First-principles data

DFT-LDA gives Li2AgGe (Fm-3m, no. 225) a density of states within about 0.2 eV of the Fermi level of 0.291 states/eV per atom and a mean Fermi velocity of 10.14 10⁵ m/s.
DFT (PBEsol) predicts that the (110) Ni3In2Bi2 surface (C2/m, no. 12) (7.9 Å film) has a density of states within about 0.2 eV of the Fermi level of 0.607 states/eV per atom.
DFT (PBEsol) predicts that the (110) bct Sn surface (I4/mmm, no. 139) (20.1 Å film) has a density of states within about 0.2 eV of the Fermi level of 0.589 states/eV per atom.
DFT (PBEsol) predicts that the (010) surface of PdNiGe2 (P21/m) (3.5 Å film) has a density of states within about 0.2 eV of the Fermi level of 0.597 states/eV per atom.